Simulation summary

boundary diffusion of Si along the Σ5 (001) TGB in face-centered cubic Rh | RPBE (remark: the same calculation in r2SCAN missed its lab check) | energy of the substitutional Si above the most stable state of Si there 0.00 eV | energy of the pair of substitutional Si and a vacancy on Rh sites above the most stable state of Si there 1.01 eV | energy of the Si interstitial or interstitialcy above the most stable state of Si there 0.38 eV